First-principles data

CuPt-ordered GaInSb2(11-20) surface (R3m), film 4.5 angstroms in thickness; r2SCAN meta-GGA; surface energy: 0.4 J/m^2
hexagonal cadmium telluride(10-10) surface, film 11.9 angstroms in thickness; r2SCAN meta-GGA; surface energy: 0.2 J/m^2
NiAs-type CuSn(10-10) surface, film 3.6 angstroms in thickness; DFT-LDA; surface energy: 1.1 J/m^2
PtLi2Sb(110) surface (F-43m), film 4.5 angstroms in thickness; MACE-MPA-0 (machine-learned potential); surface energy: 0.6 J/m^2
Sn2Si3C4Ge (P3m1), (11-20) surface, 5.2 Å film; DFT-LDA (remark: doubtful: it includes the strain energy of another functional's geometry); surface energy: 1.5 J/m^2
Ca4P2O (I4/mmm), (100) surface, 4.5 Å film; GGA-PBEsol; surface energy: 0.7 J/m^2
Sn2SeTe(11-20) surface (R-3m), film 10.8 angstroms in thickness; r2SCAN meta-GGA (remark: doubtful: it includes the strain energy of another functional's geometry); surface energy: 0.4 J/m^2
Al3CoTaTi(010) surface (Amm2), film 5.6 angstroms in thickness; DFT-LDA (remark: doubtful: it includes the strain energy of another functional's geometry); surface energy: 2.3 J/m^2
In3P2Sb(100) surface (Imm2), film 8.7 angstroms in thickness; r2SCAN+rVV10 (remark: doubtful: it includes the strain energy of another functional's geometry); surface energy: 0.7 J/m^2
anti-CdCl2-type cesium oxide(11-20) surface (R-3m), film 18.6 angstroms in thickness; PBEsol+D3(BJ) (remark: doubtful: it includes the strain energy of another functional's geometry); surface energy: 0.4 J/m^2
platinum dialuminide (PtAl2) (I4/mcm), (100)-oriented surface, film 9.1 angstroms in thickness; GGA-PBEsol (remark: doubtful: it includes the strain energy of another functional's geometry); surface energy: 1.6 J/m^2
SnPb4Te5(11-20) surface (R-3m), film 6.8 angstroms in thickness; GGA-PBEsol; surface energy: 0.5 J/m^2
Al2CaSi2(11-20) surface (P-3m1), film 4.1 angstroms in thickness; DFT-LDA (remark: doubtful: it includes the strain energy of another functional's geometry); surface energy: 1.1 J/m^2
In2ScYN4(010) surface (Cm), film 8.3 angstroms in thickness; GGA-PBE (remark: doubtful: it includes the strain energy of another functional's geometry); surface energy: 1.9 J/m^2
CuAu(100) surface (Pmmn), film 7.0 angstroms in thickness; DFT-LDA (remark: doubtful: it includes the strain energy of another functional's geometry); surface energy: 1.7 J/m^2
GaIn4Sb5(100) surface (Imm2), film 6.8 angstroms in thickness; GGA-PBEsol; surface energy: 0.5 J/m^2